Zn_3 cluster on Ru(0001) fully covered with H occupying the fcc hollow sites, lowest-energy isomer identified, without surface reaction
functional: PBEsol
remark: the same calculation in r2SCAN+rVV10 missed its lab check
energy gain per atom on clustering of isolated adatoms (positive if clustering is favourable): 0.45 eV
formation energy per atom with respect to bulk metal: 0.44 eV
Eb = (E_slab + n E_atom − E_cluster/slab)/n: 1.14 eV

5-atom Mg cluster on bare C54-TiSi2(001), lowest-energy isomer identified, without surface reaction
functional: RPBE
remark: the same calculation in r2SCAN+rVV10 missed its lab check; rests on an intact structure that is metastable against reacting with the surface; the thin slab distorts; the surface is metastable, as it has a lower form
energy gain per atom on clustering of isolated adatoms (positive if clustering is favourable): 0.47 eV
energy required to detach a single atom from the cluster onto the bare surface as an isolated adatom: 0.57 eV
formation energy per atom with respect to bulk metal: 0.16 eV
Eb = (E_slab + n E_atom − E_cluster/slab)/n: 1.17 eV
E_frag (3 + 2 atoms, fragments adsorbed): 0.70 eV

3-atom rhenium nucleus on the clean RuO2(110) surface, best structure found, including reacted configurations
functional: RPBE
remark: the same calculation in r2SCAN+rVV10 missed its lab check; it reacts with the surface, and a lower structure may well be missing; the slab's magnetism may be an artefact
energy gain per atom on clustering of isolated adatoms (positive if clustering is favourable): 0.22 eV
formation energy per atom with respect to bulk metal: 0.34 eV
Eb = (E_slab + n E_atom − E_cluster/slab)/n: 6.70 eV

a 3-atom Mo cluster on Si(100)-(2×1), with one H on each dimer atom, lowest form found, including any reaction with the surface
functional: r²SCAN+rVV10
remark: this method missed its lab check; an atom lies within the surface; includes the cost of raising sunken adatoms to the surface; it reacts with the surface, and a lower structure may well be missing
energy gain per atom on clustering of isolated adatoms (positive if clustering is favourable): 0.34 eV

Sn3 cluster on freestanding monolayer MoS2 with one in 16 top S atoms missing, lowest-energy isomer identified, without surface reaction
functional: r²SCAN+rVV10
remark: this method missed its lab check; each separated part has a vacancy of its own; the flat form isn't level
energy gain per atom on clustering of isolated adatoms (positive if clustering is favourable): -0.52 eV
energy required to detach a single atom from the cluster onto the bare surface as an isolated adatom: -0.90 eV

4-atom iron nucleus on α-cristobalite SiO2(101) bearing 4.9 single (non-geminal) silanols per nm², lowest-energy isomer identified, without surface reaction
functional: rev-vdW-DF2
remark: the same calculation in r2SCAN+rVV10 missed its lab check; may include a change of the surface itself; rests on an intact structure that is metastable against reacting with the surface
energy gain per atom on clustering of isolated adatoms (positive if clustering is favourable): 1.81 eV
energy required to detach a single atom from the cluster onto the bare surface as an isolated adatom: 2.95 eV
formation energy per atom with respect to bulk metal: 2.57 eV
Eb = (E_slab + n E_atom − E_cluster/slab)/n: 2.47 eV
E_frag (2 + 2 atoms, fragments adsorbed): 2.86 eV

Mg_n cluster (n = 4) adsorbed on a 1T-phase PtSe2 monolayer, lowest-energy isomer identified, without surface reaction
functional: r²SCAN+rVV10
remark: this method missed its lab check; rests on an intact structure that is metastable against reacting with the surface; the flat form isn't level
energy gain per atom on clustering of isolated adatoms (positive if clustering is favourable): 0.22 eV
energy required to detach a single atom from the cluster onto the bare surface as an isolated adatom: 0.58 eV
formation energy per atom with respect to bulk metal: 0.61 eV
Eb = (E_slab + n E_atom − E_cluster/slab)/n: 1.21 eV
E_frag (2 + 2 atoms, fragments adsorbed): 0.89 eV

a 5-atom In cluster on bare cubic TaN(100), distorted, lowest form found, unreacted with the surface
functional: r²SCAN+rVV10
remark: this method missed its lab check; the slab's magnetism may be an artefact; a soft, vacancy-free slab, unlike the real crystal
energy gain per atom on clustering of isolated adatoms (positive if clustering is favourable): 0.24 eV
energy required to detach a single atom from the cluster onto the bare surface as an isolated adatom: 0.34 eV
Eb = (E_slab + n E_atom − E_cluster/slab)/n: 2.71 eV
E_frag (3 + 2 atoms, fragments adsorbed): 0.23 eV

adsorbed Nb cluster of size n = 6 on Ir(111), lowest-energy isomer identified, without surface reaction
functional: r²SCAN+rVV10
remark: this method missed its lab check
energy gain per atom on clustering of isolated adatoms (positive if clustering is favourable): -0.33 eV
formation energy per atom with respect to bulk metal: 0.00 eV
Eb = (E_slab + n E_atom − E_cluster/slab)/n: 6.76 eV
E_frag (4 + 2 atoms, fragments adsorbed): 0.03 eV
E_frag (3 + 3 atoms, fragments adsorbed): 0.18 eV

Zn_6/TiO2(110) (rutile, clean surface), lowest-energy isomer identified, without surface reaction
functional: r²SCAN+rVV10
remark: this method missed its lab check; depends on the slab's thickness; the flat form isn't level
energy gain per atom on clustering of isolated adatoms (positive if clustering is favourable): 0.69 eV
energy required to detach a single atom from the cluster onto the bare surface as an isolated adatom: 0.94 eV
formation energy per atom with respect to bulk metal: 0.60 eV
Eb = (E_slab + n E_atom − E_cluster/slab)/n: 1.08 eV
E_frag (4 + 2 atoms, fragments adsorbed): 0.27 eV
E_frag (3 + 3 atoms, fragments adsorbed): -0.16 eV

2-atom palladium nucleus on the clean InP(110) surface, best structure found, including reacted configurations
functional: PBEsol
remark: the same calculation in r2SCAN+rVV10 missed its lab check; an atom lies within the surface; includes the cost of raising sunken adatoms to the surface; it reacts with the surface, and a lower structure may well be missing
energy gain per atom on clustering of isolated adatoms (positive if clustering is favourable): 0.06 eV

a 6-atom Sb cluster on Pt(111), lowest form found, unreacted with the surface
functional: r²SCAN+rVV10
remark: this method missed its lab check; a larger cell may hold a lower, longer shape; the program warned about an electronic state
energy gain per atom on clustering of isolated adatoms (positive if clustering is favourable): -0.55 eV
energy required to detach a single atom from the cluster onto the bare surface as an isolated adatom: -0.89 eV
Eb = (E_slab + n E_atom − E_cluster/slab)/n: 4.49 eV
E_frag (4 + 2 atoms, fragments adsorbed): -1.06 eV
E_frag (3 + 3 atoms, fragments adsorbed): -1.32 eV